{"compound": "Cu10Sn5Te13I2", "space_group": "Cm", "system": "middle pair", "method": "BEEF-vdW", "remark": "doubtful: the average over energy may be far from the value at the Fermi level itself, and can even change the other way", "N(E) within ~0.4 eV of EF [states/eV per atom]": 0.213}
{"compound": "PdAl", "space_group": "P213", "system": "Nb substituting for Al, 1 in 16", "method": "MS2", "N(E) within ~0.4 eV of EF [states/eV per atom]": 0.214}
{"compound": "HfFe2Al", "space_group": "P4/mmm, tetragonal", "system": "neutral Fe antisite on the Hf site (FeHf), 32-atom simulation cell", "method": "BEEF-vdW", "N(E) within ~0.4 eV of EF [states/eV per atom]": 0.923, "degree of spin polarisation around EF [%]": -27.87, "cell spin magnetic moment [Bohr magnetons]": 7.555, "largest local magnetic moment (spin contribution) [Bohr magnetons]": 2.310}
{"compound": "Mo3Al8", "space_group": "C2/m, monoclinic", "method": "HSEsol+SOC", "remark": "doubtful: the average over energy may be far from the value at the Fermi level itself, and can even change the other way", "N(E) within ~0.4 eV of EF [states/eV per atom]": 0.091}